First-principles data

Compound  Space group  Theory  Modulus of rigidity [GPa]  Young's modulus (Y) [GPa]
NiFeZr2Sb2  I-42d  r2SCAN+rVV10  83  210